Calculated properties

Formula; Symmetry; System; Method; Result
Ti2TaVGe2; Immm, no. 71; -; r²SCAN; electronic DOS in a window of about ±0.2 eV centered on the Fermi energy 0.502 states/eV per atom
KOsOCl4; C2/m, no. 12; -1.6% [010] uniaxial strain; rev-vdW-DF2; atomic volume 22 Å^3/atom
Nb3Ru; Pm-3n, no. 223; -; TASK; electronic DOS in a window of about ±0.2 eV centered on the Fermi energy 0.640 states/eV per atom
NaSrSb; P6_3/mmc, no. 194; under uniaxial strain of +1% in the [1-100] direction, other dimensions fixed; HSE06; calculated band-gap energy 0.2 eV